Calculations on a Fe interstitial in monoclinic zirconia with DFT (r2SCAN) (remark: this charge state isn't settled) yield a Bader charge of the Fe atom in charge state +2 of 1.18 e and a Bader charge of the Fe atom in charge state +1 of 0.95 e.
With r2SCAN+rVV10, we obtain for a Fe dopant on a W site in 2H-tungsten diselenide a Bader charge of the Fe atom in charge state +1 of 0.67 e, a Bader charge of the Fe atom in charge state -1 of 0.82 e, a Bader charge of the Fe atom in charge state -2 of 0.88 e and a Bader charge of the Fe atom in charge state -3 of 0.97 e.
Calculations on a Fe dopant on a Mg site in rutile magnesium fluoride with DFT (r2SCAN) (remark: this charge state isn't settled) yield a Bader charge of the Fe atom in charge state +2 of 2.22 e.
Calculations on a top Fe atom (originally bonded to 5 Cl) carrying 1 PMe3 on FeCl2(10-14) slab (1.50 nm² surface cell) with r2SCAN+rVV10 yield a Fe Bader charge of 1.23 e, a total Bader charge on the ligands of 0.19 e, an outward displacement Δz of the iron atom of 0.42 Å, a d_min(Fe–surface) of 2.35 Å and a residual coordination number of the Fe atom to the surface of 5.
Calculations on a Fe interstitial in indium phosphide with r2SCAN+rVV10 yield a Bader charge of the Fe atom in charge state +2 of 0.78 e and a Bader charge of the Fe atom in charge state +1 of 0.58 e.
Calculations on interstitial Fe in wurtzite CdS in P63mc with r2SCAN+rVV10 yield a Bader charge of the Fe atom in charge state +2 of 0.97 e and a Bader charge of the Fe atom in charge state +1 of 0.68 e.